DFT results

binary-encounter-Bethe (BEB) theory on Hartree-Fock orbitals with an ωB97M-V threshold predicts that gaseous (CH2SiCl2)2 (name: 1,1,3,3-tetrachloro-1,3-disilacyclobutane) (remark: not checked against measurements) has a σ_ion (total, electron impact, 100 eV) of 20.9 Å², a σ_ion (total, electron impact, 200 eV) of 16.2 Å², a σ_ion (total, electron impact, 500 eV) of 9.30 Å² and a σ_ion (total, electron impact, 1000 eV) of 5.58 Å².

binary-encounter-Bethe (BEB) theory on Hartree-Fock orbitals with an ωB97M-V threshold predicts that gaseous tBuCl (name: tert-butyl chloride) (remark: not checked against measurements) has a σ_ion (total, electron impact, 100 eV) of 13.4 Å², a σ_ion (total, electron impact, 200 eV) of 10.5 Å², a σ_ion (total, electron impact, 500 eV) of 6.13 Å² and a σ_ion (total, electron impact, 1000 eV) of 3.70 Å².

binary-encounter-Bethe (BEB) theory on Hartree-Fock orbitals with an ωB97M-V threshold predicts that gaseous SiF2BrI (name: bromodifluoroiodosilane) (remark: not checked against measurements) has a σ_ion (total, electron impact, 100 eV) of 11.7 Å², a σ_ion (total, electron impact, 200 eV) of 9.24 Å², a σ_ion (total, electron impact, 500 eV) of 5.46 Å² and a σ_ion (total, electron impact, 1000 eV) of 3.32 Å².

binary-encounter-Bethe (BEB) theory on Hartree-Fock orbitals with an ωB97M-V threshold predicts that gaseous BH2(NHMe) (name: (methylamino)borane) (remark: not checked against measurements) has a σ_ion (total, electron impact, 100 eV) of 7.36 Å², a σ_ion (total, electron impact, 200 eV) of 5.84 Å², a σ_ion (total, electron impact, 500 eV) of 3.42 Å² and a σ_ion (total, electron impact, 1000 eV) of 2.08 Å².

binary-encounter-Bethe (BEB) theory on Hartree-Fock orbitals with an ωB97M-V threshold predicts that gaseous WO3 (name: tungsten trioxide) (remark: not checked against measurements; Hartree-Fock's electronic state may differ from DFT's) has a σ_ion (total, electron impact, 100 eV) of 8.39 Å², a σ_ion (total, electron impact, 200 eV) of 7.22 Å², a σ_ion (total, electron impact, 500 eV) of 4.54 Å² and a σ_ion (total, electron impact, 1000 eV) of 2.83 Å².

binary-encounter-Bethe (BEB) theory on Hartree-Fock orbitals with an ωB97M-V threshold predicts that gaseous GeCl2 (name: germanium dichloride) (remark: not checked against measurements) has a σ_ion (total, electron impact, 100 eV) of 9.04 Å², a σ_ion (total, electron impact, 200 eV) of 6.83 Å², a σ_ion (total, electron impact, 500 eV) of 3.85 Å² and a σ_ion (total, electron impact, 1000 eV) of 2.29 Å².

binary-encounter-Bethe (BEB) theory on Hartree-Fock orbitals with an ωB97M-V threshold predicts that gaseous GeH(OMe)3 (name: trimethoxygermane) (remark: not checked against measurements) has a σ_ion (total, electron impact, 100 eV) of 15.4 Å², a σ_ion (total, electron impact, 200 eV) of 12.7 Å², a σ_ion (total, electron impact, 500 eV) of 7.70 Å² and a σ_ion (total, electron impact, 1000 eV) of 4.72 Å².

binary-encounter-Bethe (BEB) theory on Hartree-Fock orbitals with an ωB97M-V threshold predicts that gaseous FeBr2 (name: iron dibromide) (remark: not checked against measurements; Hartree-Fock's electronic state may differ from DFT's) has a σ_ion (total, electron impact, 100 eV) of 10.4 Å², a σ_ion (total, electron impact, 200 eV) of 8.07 Å², a σ_ion (total, electron impact, 500 eV) of 4.75 Å² and a σ_ion (total, electron impact, 1000 eV) of 2.90 Å².

binary-encounter-Bethe (BEB) theory on Hartree-Fock orbitals with an ωB97M-V threshold gives gaseous BCl2(NSi2H6) (name: dichloro(disilylamino)borane) (remark: not checked against measurements) a σ_ion (total, electron impact, 100 eV) of 16.2 Å², a σ_ion (total, electron impact, 200 eV) of 12.5 Å², a σ_ion (total, electron impact, 500 eV) of 7.16 Å² and a σ_ion (total, electron impact, 1000 eV) of 4.29 Å².

binary-encounter-Bethe (BEB) theory on Hartree-Fock orbitals with an ωB97M-V threshold gives gaseous CrO2Cl(NH2) (name: amidochlorodioxochromium) (remark: not checked against measurements; its ionization threshold is unsure; Hartree-Fock's electronic state may differ from DFT's) a σ_ion (total, electron impact, 100 eV) of 10.4 Å², a σ_ion (total, electron impact, 200 eV) of 8.84 Å², a σ_ion (total, electron impact, 500 eV) of 5.51 Å² and a σ_ion (total, electron impact, 1000 eV) of 3.42 Å².

binary-encounter-Bethe (BEB) theory on Hartree-Fock orbitals with an ωB97M-V threshold predicts that gaseous WO2(OiPr)2 (name: diisopropoxodioxotungsten) (remark: not checked against measurements; Hartree-Fock's electronic state may differ from DFT's) has a σ_ion (total, electron impact, 100 eV) of 23.9 Å², a σ_ion (total, electron impact, 200 eV) of 19.9 Å², a σ_ion (total, electron impact, 500 eV) of 12.1 Å² and a σ_ion (total, electron impact, 1000 eV) of 7.46 Å².

binary-encounter-Bethe (BEB) theory on Hartree-Fock orbitals with an ωB97M-V threshold predicts that gaseous Ga(NCO)3 (name: tris(isocyanato)gallium) (remark: not checked against measurements) has a σ_ion (total, electron impact, 100 eV) of 13.8 Å², a σ_ion (total, electron impact, 200 eV) of 12.1 Å², a σ_ion (total, electron impact, 500 eV) of 7.77 Å² and a σ_ion (total, electron impact, 1000 eV) of 4.93 Å².

binary-encounter-Bethe (BEB) theory on Hartree-Fock orbitals with an ωB97M-V threshold gives gaseous Ni(O2CH)2 (name: bis(formato)nickel) (remark: not checked against measurements; Hartree-Fock's electronic state may differ from DFT's; a ground state's spin is unsure) a σ_ion (total, electron impact, 100 eV) of 11.1 Å², a σ_ion (total, electron impact, 200 eV) of 10.0 Å², a σ_ion (total, electron impact, 500 eV) of 6.61 Å² and a σ_ion (total, electron impact, 1000 eV) of 4.23 Å².

binary-encounter-Bethe (BEB) theory on Hartree-Fock orbitals with an ωB97M-V threshold gives gaseous AlH2(OSiMe3) (name: dihydrido(trimethylsiloxo)aluminium) (remark: not checked against measurements) a σ_ion (total, electron impact, 100 eV) of 15.9 Å², a σ_ion (total, electron impact, 200 eV) of 12.5 Å², a σ_ion (total, electron impact, 500 eV) of 7.24 Å² and a σ_ion (total, electron impact, 1000 eV) of 4.36 Å².

binary-encounter-Bethe (BEB) theory on Hartree-Fock orbitals with an ωB97M-V threshold predicts that gaseous WOCl4(NCMe) (name: (acetonitrile)tetrachlorooxotungsten) (remark: not checked against measurements; Hartree-Fock's electronic state may differ from DFT's) has a σ_ion (total, electron impact, 100 eV) of 22.2 Å², a σ_ion (total, electron impact, 200 eV) of 17.8 Å², a σ_ion (total, electron impact, 500 eV) of 10.5 Å² and a σ_ion (total, electron impact, 1000 eV) of 6.38 Å².

binary-encounter-Bethe (BEB) theory on Hartree-Fock orbitals with an ωB97M-V threshold predicts that gaseous SnF3 (name: tin trifluoride) (remark: not checked against measurements) has a σ_ion (total, electron impact, 100 eV) of 5.69 Å², a σ_ion (total, electron impact, 200 eV) of 5.16 Å², a σ_ion (total, electron impact, 500 eV) of 3.38 Å² and a σ_ion (total, electron impact, 1000 eV) of 2.14 Å².

binary-encounter-Bethe (BEB) theory on Hartree-Fock orbitals with an ωB97M-V threshold gives gaseous NbBr5 (name: niobium pentabromide) (remark: not checked against measurements; Hartree-Fock's electronic state may differ from DFT's) a σ_ion (total, electron impact, 100 eV) of 21.4 Å², a σ_ion (total, electron impact, 200 eV) of 16.2 Å², a σ_ion (total, electron impact, 500 eV) of 9.16 Å² and a σ_ion (total, electron impact, 1000 eV) of 5.47 Å².

binary-encounter-Bethe (BEB) theory on Hartree-Fock orbitals with an ωB97M-V threshold predicts that gaseous C7F8 (name: octafluorotoluene) (remark: not checked against measurements) has a σ_ion (total, electron impact, 100 eV) of 16.4 Å², a σ_ion (total, electron impact, 200 eV) of 15.1 Å², a σ_ion (total, electron impact, 500 eV) of 10.0 Å² and a σ_ion (total, electron impact, 1000 eV) of 6.39 Å².

binary-encounter-Bethe (BEB) theory on Hartree-Fock orbitals with an ωB97M-V threshold predicts that gaseous RuF2(OH) (name: difluoro(hydroxo)ruthenium) (remark: not checked against measurements; Hartree-Fock's electronic state may differ from DFT's) has a σ_ion (total, electron impact, 100 eV) of 7.93 Å², a σ_ion (total, electron impact, 200 eV) of 7.16 Å², a σ_ion (total, electron impact, 500 eV) of 4.68 Å² and a σ_ion (total, electron impact, 1000 eV) of 2.97 Å².

binary-encounter-Bethe (BEB) theory on Hartree-Fock orbitals with an ωB97M-V threshold predicts that gaseous SeO(OH)2 (name: dihydroxooxoselenium) (remark: not checked against measurements) has a σ_ion (total, electron impact, 100 eV) of 7.70 Å², a σ_ion (total, electron impact, 200 eV) of 6.59 Å², a σ_ion (total, electron impact, 500 eV) of 4.10 Å² and a σ_ion (total, electron impact, 1000 eV) of 2.55 Å².

binary-encounter-Bethe (BEB) theory on Hartree-Fock orbitals with an ωB97M-V threshold gives gaseous GeCl4(py) (name: tetrachloro(pyridine)germanium) (remark: not checked against measurements) a σ_ion (total, electron impact, 100 eV) of 25.3 Å², a σ_ion (total, electron impact, 200 eV) of 19.9 Å², a σ_ion (total, electron impact, 500 eV) of 11.6 Å² and a σ_ion (total, electron impact, 1000 eV) of 6.99 Å².

binary-encounter-Bethe (BEB) theory on Hartree-Fock orbitals with an ωB97M-V threshold gives gaseous H2O2 (name: hydrogen peroxide) (remark: not checked against measurements) a σ_ion (total, electron impact, 100 eV) of 3.80 Å², a σ_ion (total, electron impact, 200 eV) of 3.34 Å², a σ_ion (total, electron impact, 500 eV) of 2.12 Å² and a σ_ion (total, electron impact, 1000 eV) of 1.33 Å².

binary-encounter-Bethe (BEB) theory on Hartree-Fock orbitals with an ωB97M-V threshold predicts that gaseous AlH3(C2H4) (name: (ethylene)trihydridoaluminium) (remark: not checked against measurements) has a σ_ion (total, electron impact, 100 eV) of 9.06 Å², a σ_ion (total, electron impact, 200 eV) of 6.82 Å², a σ_ion (total, electron impact, 500 eV) of 3.85 Å² and a σ_ion (total, electron impact, 1000 eV) of 2.30 Å².

binary-encounter-Bethe (BEB) theory on Hartree-Fock orbitals with an ωB97M-V threshold gives gaseous MoF3Cl3 (name: trichlorotrifluoromolybdenum) (remark: not checked against measurements; Hartree-Fock's electronic state may differ from DFT's) a σ_ion (total, electron impact, 100 eV) of 14.1 Å², a σ_ion (total, electron impact, 200 eV) of 12.0 Å², a σ_ion (total, electron impact, 500 eV) of 7.43 Å² and a σ_ion (total, electron impact, 1000 eV) of 4.62 Å².